Calculated properties

At the r2SCAN+rVV10 shifted to the HSE06 gap level, Cs2LiYBr6 [Fm-3m] shows a refractive index n (λ → ∞) of 1.80, a high-frequency dielectric constant of 3.25, a real part of the complex refractive index at 589 nm of 1.84, an Abbe number of 32, a photon energy at which the direct absorption coefficient reaches 1 μm⁻¹ of 5.44 eV and a calculated onset–gap separation (E$_{onset}$ − E$_{gap}$) of 0.16 eV. At the r2SCAN+U level, CaLaMnTiO$_6$ [Pc] shows a density-of-states mass of conduction electrons of 0.77 m_e, an effective conduction band density of states (300 K) of 1.7e+19 per cm³, a CB1–CB2 separation within the CBM spin channel of 0.27 eV, an effective mass of holes of 1.0 m_e, a m$_{dh}$* of 2.7 m_e and a 300 K effective density of valence-band states N$_V$ of 1.1e+20 per cm³. At the r2SCAN level, CaScPd$_2$Al$_4$ intermetallic [Amm2] shows a R at λ = 450 nm of 54 %, a R at λ = 550 nm of 54 %, a R at λ = 633 nm of 55 % and a R at λ = 650 nm of 55 %. According to r2SCAN+rVV10, Rb2LaAcSe4 [P2/m] has an E above hull of 3 meV per atom, an atomization energy per atom of 4.65 eV atom⁻¹, a density ρ of 5.09 g cm⁻³ and a DFT+SOC formation energy of -2.086 eV atom⁻¹. At the r2SCAN+rVV10 level, C3H4KN9O3 [P-1] shows a minimum oxygen–hydrogen bond distance d$_{min}$ of 0.98 Å, a minimum carbon–hydrogen bond distance d$_{min}$ of 1.09 Å, a minimum oxygen–nitrogen bond distance d$_{min}$ of 1.22 Å, a nearest-neighbour spacing d(N–N) of 1.31 Å, a minimum carbon–nitrogen bond distance d$_{min}$ of 1.32 Å and a minimum potassium–oxygen bond distance d$_{min}$ of 2.74 Å. At the r2SCAN level, RuPt intermetallic [Pmmn] shows a worst-axis resistivity scaling figure of merit ρ$_0$ × λ of 9.54 ×10⁻¹⁶ Ω m². According to r2SCAN, Mn2ZnC [P63/mmc] has an imaginary dielectric function ε$_2$ (interband only) at 3 eV of 14 and an imaginary dielectric function ε$_2$ (interband only) at 5 eV of 11. At the r2SCAN level, barium gallium tin oxide (Ba$_3$GaSn$_2$O$_9$) [P$\bar{3}$m1] shows a calculated band gap E$_g$ of the nonmetallic spin channel of 2.21 eV. At the r2SCAN+rVV10 level, strontium lanthanum yttrium telluride (SrLa$_4$Y$_3$Te$_8$) [R$\bar{3}$m] shows a Te 5p electron count per atom (filled states) of 4.5 and an occupied Te 5p band center relative to the Fermi level of -4.22 eV. At the r2SCAN+rVV10 level, thallium scandium indium selenide (Tl$_3$Sc$_2$InSe$_6$) [C2/m] shows an average net Bader charge per Tl atom of 0.56 e, an average net Bader charge per Sc atom of 1.81 e, an average net Bader charge per In atom of 1.26 e and an average net Bader charge per Se atom of -1.10 e. According to r2SCAN+U, barium calcium vanadium fluoride (BaCa$_2$VF$_8$) [P2/m] has a shear elastic modulus of 26.6 GPa, a modulus of elasticity of 70.5 GPa, a Poisson's ratio σ of 0.33, a density ρ of 3.99 g cm⁻³, a bulk modulus of 62.4 GPa and an A^U of 1.5. At the r2SCAN+SOC level, monoclinic sulphur hexafluoride shows an energy separation of the spin-split valence bands of 0.00 meV, a coefficient α of the SOC-induced valence-band spin splitting of 0.00 eV Å, a spin splitting of the conduction band of 0.00 meV and a CB spin-splitting coefficient α of 0.00 eV Å. According to r2SCAN+rVV10, strontium cadmium iodide (Sr$_2$CdI$_6$) [P$\bar{3}$1m] has an ab-plane effective electron mass of 0.53 m_e and an electron effective mass along [001] of 0.54 m_e. At the r2SCAN level, Ti$_6$Rh$_5$Zn intermetallic [C2/m] shows a net spin moment of 0.00 μB per atom. At the r2SCAN level, Co$_2$Ni$_5$Rh$_4$ intermetallic [C2/m] shows a cobalt site moment of 2.11 μ_B. At the r2SCAN level, the 193Ir Mössbauer parameters of Rh$_2$IrCu intermetallic [P4/mmm] shows an Ir isomer shift δ (vs. Ir metal) of 0.63 mm/s.